Ru substituting for Mo at the (112)[1-10] symmetric tilt grain boundary in C11b MoSi2, one solute atom per 0.82 nm²; DFT (r2SCAN) (remark: not checked against measurements); segregation energy at the most stable site, relative to a substitutional site in bulk MoSi2 (negative = favorable segregation) -0.44 eV